{"compound": "reaction Ge(OH)₃-OH + HF + H₃O⁺ (Ge–O cleavage, aq)", "system": "microsolvated by 3 additional H2O, c(preassociated etchant) = 1 mol/L, associative path", "method": "ωB97M-V/SMD//B3LYP-D4", "remark": "this method missed its lab check", "electronic energy of the entrance-channel complex relative to the separated-reactant asymptote [kJ mol⁻¹]": -45.5, "electronic energy change from the isolated reactants to the first TS (germanium–fluorine bond formation and hydrogen transfer) [kJ mol⁻¹]": -38.0, "ΔEel (separated reactants → INT1 adduct) [kJ mol⁻¹]": -55.0, "second-step (H transfer) transition-state electronic energy relative to the reactants at infinite separation [kJ mol⁻¹]": -52.0, "E_elec rel. to isolated reactants (2nd intermediate, adduct) [kJ mol⁻¹]": -75.9, "ΔE_elec of the adduct intermediate Int3 vs. separated reactants [kJ mol⁻¹]": -78.6}
{"compound": "aqueous oxidation of the Si-Ge bond of Si(GeH3)(OH)2-GeH3 (a cluster model of SiGe) by peracetic acid with HF", "system": "stepwise oxidation mechanism, with 3 additional explicit waters, etchant as a preformed complex at 1 M", "method": "ωB97M-V/SMD//B3LYP-D4", "remark": "this method missed its lab check", "electronic energy of the entrance-channel complex relative to the separated-reactant asymptote [kJ mol⁻¹]": -51.2, "electronic energy change from the isolated reactants to the first TS (silicon–oxygen bond formation and hydrogen transfer) [kJ mol⁻¹]": 2.0, "electronic energy of INT (adduct) relative to infinitely separated reactants [kJ mol⁻¹]": -5.5, "electronic energy of the second transition state relative to the separated reactants (Ge-O forms, Si-Ge breaks and O-O breaks) [kJ/mol]": 15.0, "ΔEel(separated reactants → product complex) [kJ mol⁻¹]": -547.4}
{"compound": "Ge–Ge bond cleavage by water in the Ge cluster model GeH(OH)₂-GeH₃ in the aqueous phase", "system": "3 additional explicit water molecules, pure water, direct pathway without an adduct", "method": "ωB97M-V/SMD//B3LYP-D4", "remark": "this method missed its lab check", "electronic energy of the entrance-channel complex relative to the separated-reactant asymptote [kJ mol⁻¹]": -36.1, "electronic energy of the first transition state relative to the separated reactants (Ge-O forms, Ge-Ge breaks and H transfer) [kJ/mol]": 96.3, "electronic energy change from the separated reactants to the intermediate in which the bond is broken and the central atom bears a new group [kJ mol⁻¹]": 89.2, "ΔE_elec of transition state TS2 (2-fold H transfer) vs. separated reactants [kJ mol⁻¹]": 113.1, "ΔEel(separated reactants → product complex) [kJ mol⁻¹]": -31.1}
{"compound": "breaking of the Si–O bond in the SiO₂ model compound Si(OH)F₂-OSiH₃ by HF combined with H₃PO₄ under aqueous conditions", "system": "microsolvated by 3 additional H2O, c(preassociated etchant) = 1 mol/L, associative path", "method": "ωB97M-V/SMD//B3LYP-D4", "remark": "this method missed its lab check", "electronic energy of the entrance-channel complex relative to the separated-reactant asymptote [kJ mol⁻¹]": -39.9, "electronic energy change from the isolated reactants to the first TS (silicon–fluorine bond formation and hydrogen transfer) [kJ mol⁻¹]": -27.9, "ΔEel (separated reactants → INT1 adduct) [kJ mol⁻¹]": -56.2, "second-step (H transfer) transition-state electronic energy relative to the reactants at infinite separation [kJ mol⁻¹]": -29.2, "E_elec rel. to isolated reactants (2nd intermediate, adduct) [kJ mol⁻¹]": -30.7, "TS3 electronic energy (Si-O bond breaks, vs. free reactants) [kJ mol⁻¹]": -33.0}
{"compound": "reaction Si(SiH₃)₂F-SiH₃ + HF₂⁻ (Si-Si cleavage, aqueous, Si cluster model)", "system": "with 3 extra explicit water molecules and 1 M etchant, via an associative route", "method": "ωB97M-V/SMD//B3LYP-D4", "remark": "this method missed its lab check", "electronic energy of the entrance-channel complex relative to the separated-reactant asymptote [kJ mol⁻¹]": -48.6, "electronic energy of INT (adduct) relative to infinitely separated reactants [kJ mol⁻¹]": -49.3, "electronic energy of the second transition state relative to the separated reactants (Si-F forms, Si-Si breaks and 2 H transfers) [kJ/mol]": 13.6, "ΔEel(separated reactants → product complex) [kJ mol⁻¹]": -160.2}
{"compound": "In–As bond cleavage in InCl₂(H₂O)-AsH₂ (a cluster model of InAs) by H₃PO₄ in aqueous solution", "system": "1 M etchant, 3 more waters treated explicitly, bond from the metal to the incoming group forms first", "method": "ωB97M-V/SMD//B3LYP-D4", "remark": "this method missed its lab check; includes the metal's uptake of water; the metal may hold too few waters", "electronic energy of the entrance-channel complex relative to the separated-reactant asymptote [kJ mol⁻¹]": -53.6, "relative electronic energy of TS1 (In–O bond forming, separated reactants = 0) [kJ mol⁻¹]": -44.5, "electronic energy of the first intermediate (bond intact, new non-water ligand on the metal) relative to the separated reactants [kJ mol⁻¹]": -59.3, "second-step (H transfer) transition-state electronic energy relative to the reactants at infinite separation [kJ mol⁻¹]": 0.1, "electronic energy, with respect to the isolated reactants, of the second intermediate with the bond unbroken and a new group other than H2O bound to the metal centre [kJ mol⁻¹]": -62.7, "TS3 electronic energy (In-As bond breaks, vs. free reactants) [kJ mol⁻¹]": -36.3}
{"compound": "aqueous cleavage of the Si-Si bond of SiF-Si across the dimer of a nine-atom cage cut from Si(100) and capped with H (a cluster model of silicon) by water", "system": "3 additional explicit water molecules, pure water, direct pathway without an adduct", "method": "ωB97M-V/SMD//B3LYP-D4", "remark": "this method missed its lab check", "electronic energy of the entrance-channel complex relative to the separated-reactant asymptote [kJ mol⁻¹]": -24.1, "electronic energy of the first transition state relative to the separated reactants (Si-O forms, Si-Si breaks and H transfer) [kJ/mol]": 32.8, "electronic energy change from the separated reactants to the intermediate in which the bond is broken and the central atom bears a new group [kJ mol⁻¹]": 13.3, "ΔE_elec of transition state TS2 (2-fold H transfer) vs. separated reactants [kJ mol⁻¹]": 32.4, "ΔEel(separated reactants → product complex) [kJ mol⁻¹]": -117.1}
{"compound": "Ge–Ge scission by F⁻ in aqueous media (germanium modeled as the Ge(GeH₃)₃–GeH₃ cluster)", "system": "extra explicit H2O: 3, etchant: 1 mol/L, pathway: direct, no adduct", "method": "ωB97M-V/SMD//B3LYP-D4", "remark": "this method missed its lab check", "electronic energy of the entrance-channel complex relative to the separated-reactant asymptote [kJ mol⁻¹]": -27.2, "electronic energy of the first transition state relative to the separated reactants (Ge-F forms and Ge-Ge breaks) [kJ/mol]": 82.7, "electronic energy change from the separated reactants to the intermediate in which the bond is broken and the central atom bears a new group [kJ mol⁻¹]": 81.7, "electronic energy of the second transition state relative to the separated reactants (Ge-O forms and H transfer) [kJ/mol]": 122.1, "ΔEel(separated reactants → product complex) [kJ mol⁻¹]": 32.0}